Computed values

With r²SCAN, we obtain for lead polonide [F-43m, cubic] a directionally averaged hole effective mass (harmonic mean) of 0.347 m0.
With LAK, we obtain for Cd3SbI3 [Pm, monoclinic] (remark: doubtful: it includes the strain energy of another functional's geometry) an E_f of -0.69 eV atom⁻¹.
With PET-MAD-S 1.6 (machine-learned potential), we obtain for CGe13Si2 [P3m1, trigonal] (biaxial ε∥ = -1%, (0001) plane) an average volume per atom of 20.8 A^3/atom.
Calculations on NbSn2PtTe8 [P3m1, trigonal] with rev-vdW-DF2 yield a density of 7.459 g/cm3, an average nearest-neighbor distance of 2.882 Å, a cell parameter a of 4.013 Å, a c-axis length of 24.68 Å and an average distance from the Nb site to its 6 nearest neighbors of 2.868 Å.
With r²SCAN, we obtain for IrNi3Ge2Si2 [Amm2, orthorhombic] an average volume per atom of 12.8 A^3/atom.
With HSE06, we obtain for Cu2ZnGaTe4 [Ama2, orthorhombic] a density of electronic states g(E) within roughly 0.4 eV on either side of the Fermi level of 0.274 states/eV per atom.
With TM, we obtain for B4N2PBi [Cm] (remark: doubtful: it includes the strain energy of another functional's geometry) an E_f of 0.11 eV atom⁻¹.
Calculations on Ba2N6BrF [Pm, monoclinic] with HSE06 yield an average volume per atom of 19.7 A^3/atom.
Calculations on Ta2Mo3C2N3 [P3m1, trigonal] with PBEsol yield an average volume per atom of 10.3 A^3/atom.
With EAM (force field), we obtain for NiAu2 [Cmcm] an average volume per atom of 15.1 A^3/atom.
With G0W0+BSE, we obtain for ZnHF [Pmn2_1, orthorhombic] a binding energy Eb of the lowest-energy direct exciton of 0.638 eV, a spectral position of the lowest-energy bright exciton of 4.235 eV, a photon energy at which the absorption coefficient reaches 10 μm⁻¹ of 4.018 eV, a reflectance R at λ = 589 nm of 13.22 % and a refractive index n (λ = 589 nm) of 2.143.
With PBEsol+U+SOC, we obtain for GdLiS2 [R-3m, rhombohedral] a magnetization M of 1.74 μ_B/atom.
With r²SCAN+SOC, we obtain for TaNi [Pm-3m, cubic] (with the lattice vectors of TaCu) a density of electronic states g(E) within roughly 0.2 eV on either side of the Fermi level of 0.959 states/eV per atom, a largest local magnetic moment (spin contribution) of 0.406 μB and a maximum magnitude of the site-projected orbital moment of 0.063 μB.
Calculations on SrPb4O5 [C2/m, monoclinic] with HSE06 yield a calculated smallest valence-to-conduction band gap at the same k-point of 1.244 eV.
Calculations on Zr2Pt6B [Fm-3m, cubic] with OFR2 yield an E_f of -0.75 eV atom⁻¹.
Calculations on silver thioarsenate [Pmn2_1, orthorhombic] (+2.25% [100]/[010] shear strain) with PBEsol yield a calculated smallest valence-to-conduction band gap at the same k-point of 0.272 eV.
Calculations on LaZnGa3 [I-4m2, tetragonal] with HSE06 yield a density of electronic states g(E) within roughly 0.2 eV on either side of the Fermi level of 0.197 states/eV per atom.
With r²SCAN+D3(BJ), we obtain for WMoSSe3 [Pm, monoclinic] (remark: doubtful) an electron band mass of 0.65 m0.
With r²SCAN, we obtain for MgLi4P2 [P4_2/mnm, tetragonal] an electron band mass of 0.52 m0.
Calculations on Mg2Cd5STe6 [Cm] (-1% uniaxial strain along [010]) with PBEsol yield an average volume per atom of 32.0 A^3/atom.
Calculations on K2SnBr6 [I4/m] with r²SCAN yield a photon energy at which the absorption coefficient reaches 10 μm⁻¹ of 2.918 eV, a reflectance R at λ = 589 nm of 12.24 %, a refractive index n (λ = 589 nm) of 2.076, an imaginary refractive index (589 nm) of 0.006, a refractive index n (λ = 193 nm) of 2.155 and an imaginary refractive index (193 nm) of 0.583.
Calculations on Hf4Si2AsS [P-6m2, hexagonal] with revTPSS yield an average volume per atom of 18.6 A^3/atom.
Calculations on Nb4Ir3Pt [P2/m] (at 2.5 GPa) with r²SCAN yield a density of electronic states g(E) within roughly 0.2 eV on either side of the Fermi level of 0.755 states/eV per atom.
With PBEsol, we obtain for BaZrPbO5 [C2/c, monoclinic] (biaxial ε∥ = +1%, (100) plane) an average volume per atom of 16.8 A^3/atom.